Computed values

We ran r2SCAN on an In atom (bonded to 5 O; to 6 O without the defect; 2.32 Å from the defect) at an O vacancy holding one H (charge +1; as H on metal; the missing O was bonded to 3 In; nearest metals In at 1.9 Å, In at 2.2 Å, In at 2.3 Å, Ga at 2.9 Å and Ga at 3.5 Å) in amorphous InGaZnO4 (cooled at 3 K/ps) (remark: not checked against measurements; a learned potential made the glass; without the cell's charged background, about 0.2 eV higher per unit of positive charge; with the core hole its sign may differ) and found that its initial-state In 1s binding energy relative to the average for indium in the defect-free film is 0.15 eV and its In 1s binding energy shift in the initial-state approximation, relative to the same atom without the defect is 0.59 eV. We ran r2SCAN on an In atom (neighbours O at 2.05, 2.13, 2.14 and 2.34 Å; H at 1.77 Å; nearest metal Ga at 3.16 Å; 1.77 Å from the defect) at an O vacancy holding two H (charge 0; as two H on metals; the missing O was bonded to 3 In; nearest metals In at 2.0 Å, In at 2.2 Å, In at 2.3 Å, Ga at 3.0 Å and Zn at 3.1 Å) in amorphous In-Ga-Zn oxide (In:Ga:Zn = 4:2:3) (remark: not checked against measurements; a learned potential made the glass; with the core hole its sign may differ) and found that its initial-state In 1s binding energy relative to the average for indium in the defect-free film is 0.23 eV and its In 1s binding energy shift in the initial-state approximation, relative to the same atom without the defect is 0.23 eV. We ran r2SCAN on an In atom (bonded to 5 O and 1 H; to 6 O without the defect; 1.89 Å from the defect) at an O vacancy holding one H (charge -1; as H on metal; the missing O was bonded to 3 In and 1 Ga; nearest metals In at 1.6 Å, In at 1.7 Å, In at 2.5 Å, In at 3.3 Å and In at 3.4 Å) in amorphous In-Ga-Zn oxide (In:Ga:Zn = 4:1:1) (remark: not checked against measurements; a learned potential made the glass; it may ionize in a larger cell; metals trap two of the electrons, and in HSE06 such forms are almost never as stable as charge +1; without the cell's charged background, about 0.2 eV higher per unit of positive charge; with the core hole its sign may differ) and found that its initial-state In 1s binding energy relative to the average for indium in the defect-free film is -0.15 eV and its In 1s binding energy shift in the initial-state approximation, relative to the same atom without the defect is 0.07 eV. When an In atom (bonded to 6 O; 3.66 Å from the defect) at an O vacancy holding two H (charge +2; as one H on metal and a hydroxyl; the missing O was bonded to 2 In and 2 Ga; nearest metals Ga at 2.0 Å, In at 2.2 Å, Ga at 2.2 Å, In at 2.7 Å and Ga at 3.4 Å) in a-In-Ga-O (cation ratio In:Ga = 3:1) is calculated with r2SCAN (remark: not checked against measurements; a learned potential made the glass; without the cell's charged background, about 0.2 eV higher per unit of positive charge; with the core hole its sign may differ), the initial-state In 1s binding energy relative to the average for indium in the defect-free film is -0.30 eV and the In 1s binding energy shift in the initial-state approximation, relative to the same atom without the defect is 0.04 eV. We ran r2SCAN on an In atom (bonded to 5 O; to 6 O without the defect; 3.33 Å from the defect) at an O vacancy holding one H (charge +1; as H on metal; the missing O was bonded to 3 In and 1 Ga; nearest metals In at 2.0 Å, Ga at 2.0 Å, In at 2.7 Å, In at 3.3 Å and Ga at 3.6 Å) in amorphous In-Ga-Zn-O (In:Ga:Zn = 2:1:1) (remark: not checked against measurements; a learned potential made the glass; without the cell's charged background, about 0.2 eV higher per unit of positive charge; with the core hole its sign may differ) and found that its initial-state In 1s binding energy relative to the average for indium in the defect-free film is 0.13 eV and its In 1s binding energy shift in the initial-state approximation, relative to the same atom without the defect is 0.37 eV. When an In atom (bonded to 5 O; 3.80 Å from the defect) at interstitial H (charge -1; as H on metal; nearest metals In at 2.0 Å, In at 2.1 Å, In at 2.3 Å, Zn at 2.8 Å and Ga at 3.4 Å) in amorphous In-Ga-Zn-O (In:Ga:Zn = 5:1:3) is calculated with r2SCAN (remark: not checked against measurements; a learned potential made the glass; usually not the lowest form at this charge; without the cell's charged background, about 0.2 eV higher per unit of positive charge; with the core hole its sign may differ), the initial-state In 1s binding energy relative to the average for indium in the defect-free film is -0.02 eV and the In 1s binding energy shift in the initial-state approximation, relative to the same atom without the defect is 0.05 eV. We ran r2SCAN on an In atom (bonded to 5 O; to 6 O without the defect; 2.42 Å from the defect) at an O vacancy holding one H (charge +1; as H on metal; the missing O was bonded to 1 In and 3 Zn; nearest metals Zn at 2.0 Å, Zn at 2.0 Å, In at 2.4 Å, Zn at 2.4 Å and Zn at 3.2 Å) in amorphous In-Zn oxide (In:Zn = 1:3) (remark: not checked against measurements; a learned potential made the glass; without the cell's charged background, about 0.2 eV higher per unit of positive charge; with the core hole its sign may differ) and found that its initial-state In 1s binding energy relative to the average for indium in the defect-free film is 0.62 eV and its In 1s binding energy shift in the initial-state approximation, relative to the same atom without the defect is 0.29 eV. When an In atom (bonded to 5 O; 3.79 Å from the defect) at an O vacancy (charge +2; the missing O was bonded to 4 In; nearest metals In at 2.1 Å, In at 2.3 Å, In at 2.7 Å, In at 2.9 Å and In at 3.2 Å) in amorphous In-Ga-Zn oxide (In:Ga:Zn = 10:1:1) is calculated with r2SCAN (remark: not checked against measurements; a learned potential made the glass; without the cell's charged background, about 0.2 eV higher per unit of positive charge; with the core hole its sign may differ), the initial-state In 1s binding energy relative to the average for indium in the defect-free film is 0.09 eV and the In 1s binding energy shift in the initial-state approximation, relative to the same atom without the defect is 0.04 eV. When an In atom (bonded to 5 O; 3.94 Å from the defect) at an O vacancy holding one H (charge +1; as H on metal; the missing O was bonded to 3 In; nearest metals In at 2.2 Å, In at 2.2 Å, In at 2.3 Å, In at 3.8 Å and In at 3.8 Å) in In2O3 in the amorphous state is calculated with r2SCAN (remark: not checked against measurements; a learned potential made the glass; without the cell's charged background, about 0.2 eV higher per unit of positive charge; with the core hole its sign may differ), the initial-state In 1s binding energy relative to the average for indium in the defect-free film is 0.55 eV and the In 1s binding energy shift in the initial-state approximation, relative to the same atom without the defect is 0.03 eV.